Calculated properties

With optB88-vdW//rev-vdW-DF2, we obtain for CCHCC adsorbed on Ru(10-11) (remark: the same calculation in rev-vdW-DF2 missed its lab check) a reaction energy of formation from gaseous CH4 and gaseous H2 of 4.34 eV.
With LDA, we obtain for rutile TiO2 with 1 Al for Ti and 1 Ta for Ti in 8 formula units (lowest arrangement found, (110) film clamped to the lattice of MoO2, space group Cm, the ideal rutile cell's axes a ≤ b) (remark: not checked against measurements; for one orientation of the dopants; undoped rutile TiO2 comes out much too soft; includes local shifts around the defects) a polar displacement parallel to a averaged over titanium sites of 0.003 Å, a mean Ti polar displacement along the b axis of 0.003 Å and a site-averaged Ti polar displacement δ_c of 0.021 Å.
Calculations on the electron-attachment-induced fragmentation of vapor-phase PtF2 into PtF⁻ and neutral F with ωB97M-V//ωB97X-D3(BJ) (remark: not checked against measurements) yield a thermochemical onset at 0 K of 2.31 eV.
Calculations on NMe3 adsorbed on diamond(100)-(2×1), with one H on each dimer atom (coverage 0.99 per nm², intact) with r2SCAN+rVV10 yield a surface deformation energy of 0.00 eV, an adsorbate strain energy (distortion/interaction analysis) of 0.00 eV, an adsorbate-surface interaction energy relative to the deformed fragments of -0.37 eV and a nonlocal dispersion contribution to the adsorption energy of -0.27 eV.
With RPBE//rev-vdW-DF2, we obtain for cyclo[CH2CH2CH2CH2CH2] adsorbed on Si-terminated IrSi(011) (axes b < a < c) (remark: the same calculation in rev-vdW-DF2 missed its lab check) an energy of adsorption (negative = exothermic) of 0.29 eV and a reaction energy of formation from gaseous CH4 and gaseous H2 of 4.39 eV.
With r2SCAN with HSE06 band edges, we obtain for a W-on-Zr substitution in hafnium zirconate (HfZrO4) (P-1) (an ordered alloy, in the growth that favours it most, with chemical potentials relative to the elements of 0 eV for W and -4.94 eV for Zr) (remark: not checked against measurements) an E_f(q = +2, E_F = E_VBM) of -5.37 eV, an E_f(q = +1, E_F = E_VBM) of -2.52 eV, an E_f(q = 0, E_F = E_VBM) of 0.88 eV, an E_f(q = -1, E_F = E_VBM) of 5.88 eV, an E_f(q = -2, E_F = E_VBM) of 11.18 eV and a formation energy with the Fermi level at midgap of 0.01 eV.
Calculations on [Cr(OH)2(H2O)2](aq) (square planar, quintet) with B3LYP-D4/C-PCM with 12 explicit outer waters yield an average chromium–hydroxide bond distance of 2.026 Å, an average Cr–OH₂ bond length of 2.122 Å, a total number of HBs donated to the outer solvating waters of 5 and a number of H-bonds accepted from outer-shell waters of 5.
With rev-vdW-DF2//r2SCAN+rVV10, we obtain for the etch step *MoO2 + *F → MoO2F(g) (the Mo is an adatom, and takes F from the terrace) on Mo(110) with 0.9×10¹⁴ cm⁻² F adsorbed on the terrace (1.12 nm² cell) (remark: not checked against measurements; the open-shell product is less sure) an overall barrier height with desorption, max(E_j − E_i) for state j after state i of 5.17 eV.
With r2SCAN+rVV10, we obtain for the etch step Br2(g) → Br (on 1 Ga) + Br (on 1 N) (Br2 breaking its Br-Br bond) on bare GaN(10-10) (0.99 nm² cell) an out-of-plane dipole change per cell with the reaction products still adsorbed (relative to the surface before reaction, positive outwards) of -0.28 e Å.
Calculations on the gas-phase reaction MoO2Cl2(NMe3) → MoO2Cl2 + NMe3 with PBE0-D3(BJ) yield a d_reactant(Mo-N), leaving ligand of 2.369 Å, a total Wiberg-Mayer bond order to the leaving ligand of 0.31, a k_rel (relaxed force constant) of the bond undergoing dissociation of 80 N/m, a sum of Bader atomic charges over the leaving ligand in the reactant of 0.18 e and an electronic dissociation energy to frozen fragments of 157 kJ/mol.
Calculations on the etch step (*Ge)2GeF2 + HF(g) + NH3(g) → (*Ge)GeF3 + *GeH + NH3(g) (HF breaking the Ge-Ge back bond, with NH3 as the proton's relay; once the site has reacted with 1 HF) on H-Ge(111) surface with each top Ge atom singly terminated (1.25 nm² cell) with r2SCAN+rVV10 yield an equilibrium length of the product's new Ge-F bond of 1.74 Å and an equilibrium length of the product's new Ge-H bond of 1.53 Å.
With GGA-PBEsol, we obtain for the step along [001] on the (110) surface of Cu (Fm-3m) (unreconstructed, one layer high, from the vicinal (320) surface with terraces 6.3 Å wide, for the Cu atom with 6 neighbours within 3.03 Å) a z − z_bulk (z along the outward normal of the vicinal surface) of -0.14 Å, an average bond length change relative to bulk of -2.6 % and an occupied d-band center relative to the Fermi level of -2.29 eV.
With r²SCAN, we obtain for HfO2:Gd (Pca2₁, 12.5% cation-site substitution, 3.12% of O sites vacant for charge balance) (stress-free, one quasi-random Hf28Gd4O62 cell, single domain, axis 1 the long one and 3 along the polarization as counted from fluorite) (remark: not checked against measurements) an elastic stiffness C11 of 329 GPa, an elastic stiffness C22 of 376 GPa, an elastic stiffness C33 of 381 GPa, an elastic stiffness C23 of 130 GPa, an elastic stiffness C13 of 109 GPa and an elastic stiffness C12 of 139 GPa.
With r2SCAN+rVV10, we obtain for NH3/Ta(110), clean surface (coverage 0.81 per nm², intact) a net QTAIM charge of the adsorbate of 0.04 e and a change in work function on adsorption (ΔΦ) of -0.79 eV.
Calculations on a S-on-O substitution in cubic yttrium(III) oxide (with the pure elements as reservoirs) with r2SCAN with HSE06 band edges (remark: not checked against measurements) yield a formation energy with the Fermi level at midgap of 3.92 eV and a ground-state defect charge for E_F − E_V = E_g/2 of 0.00 e.
Calculations on the Σ9 (552)/(-1-12)[1-10] asymmetric tilt grain boundary in bcc W with PBEsol+SOC + Landauer transport (remark: the same calculation in r2SCAN missed its lab check) yield an areal resistance of 1.78 fΩ m², a ⟨R⟩ for electrons impinging from the (552) grain of 57.9 %, a ⟨R⟩ for electrons impinging from the (-1-12) grain of 58.3 % and a specific Landauer conductance (per unit area) of 0.3261 ×10¹⁵ S/m².
With vdW-DF2, we obtain for MeSO3H adsorbed on bare TiN(100) (coverage 0.86 per nm², reacted: split into CH3SO2 (on Ti) and OH (on Ti), 1 S-O bond opened) (remark: the same calculation in r2SCAN+rVV10 missed its lab check; other products may be lower) a reactive adsorption energy E_ads vs. gas-phase adsorbate (more negative = stronger binding) of -4.44 eV.
Calculations on the gas-phase dissociation InCl2(OEt)⁻ → InCl2 + OEt⁻ with ωB97M-V//ωB97X-D3(BJ) (remark: not checked against measurements) yield a dissociation energy at 0 K of 3.42 eV.
With rev-vdW-DF2, we obtain for SiBr3Cl* dissociation to SiBr3* + Cl* over Si-terminated TiSi(210) (lattice constants b < c < a) (remark: not checked against measurements) a ΔE of reaction with adsorbates at infinite separation of -1.92 eV.
Calculations on the aqueous cleavage of the Si-Cl bond of SiCl(OH)2-Cl by HF2⁻ (3 further explicit waters, etchant at 1 mol/L, associative path) with PBE0-D3(BJ)/SMD//B3LYP-D4 (remark: this method missed its lab check; the change with temperature is unreliable) yield a base-10 logarithm of the per-bond Eyring rate in s⁻¹ at 80 °C and an etchant concentration of 1 mol L⁻¹ of 5.9.
With r2SCAN+rVV10, we obtain for trimethylaluminium adsorbed on a full inhibitor layer of (dimethylamino)trimethylsilane (bound by SiMe3(NMe2) + H* → SiC3H9* + C2H7N; 2.7 per nm²), less one molecule per cell, on a-Al2O3 with a surface OH coverage of 7.2 per nm² (1.11 nm² cell) (remark: not checked against measurements; one patch of a glass that a learned potential made; the slab has a lower form) a molecular E_ads, negative for exothermic adsorption of -1.80 eV.
Calculations on an individual NH3 molecule on an unsupported, one-atom-thick h-BN membrane perforated by removing one six-atom ring, with each of the 6 rim atoms bonded to one hydrogen atom (in its physisorption well) with r2SCAN+rVV10 (remark: the molecule can also react with the sheet) yield a distance between the center of mass and the sheet midplane of 2.12 Å, a lateral dist. from CoM to defect center of 0.04 Å, an angle between the line from the molecule's N to the mean of its H and the normal that points away from the sheet of 4 degrees, a Bader charge q of the molecule of 0.01 e, a shortest distance from the molecule's H to the sheet's H of 2.53 Å and a smallest separation between nitrogen in the molecule and hydrogen in the sheet of 2.74 Å.
With HSE06 on r2SCAN geometries, we obtain for an In atom (bonded to 4 O; to 5 O without the defect; 2.60 Å from the defect) at an O vacancy (charge 0; the missing O was bonded to 3 In and 1 Ga; nearest metals In at 1.7 Å, Ga at 1.8 Å, In at 2.4 Å, In at 2.6 Å and Zn at 3.3 Å) in reduced-density amorphous InGaZnO4 (ρ = 5.53 g cm⁻³) (remark: such values missed their lab check, which had only other elements; a learned potential made the glass; the sign means little, as η is near 1) a ¹¹⁵In quadrupole coupling C_Q (eQV_zz/h) of -195 MHz.
Calculations on gaseous PdO2⁺ (doublet, cation of: palladium dioxide) with ωB97X-D3(BJ) yield a zero-point vibrational energy (ZPVE) of 0.074 eV.